Computed values

formula & theory & valence band offset (MgO relative to CuAlS$_2$) [eV] & conduction band offset (MgO relative to CuAlS$_2$) [eV] \\
\hline
rock-salt MgO(100) on top of tetragonal CuAlS$_2$(110) & r²SCAN+rVV10 with HSE06 band edges & -1.18 & 2.38 \\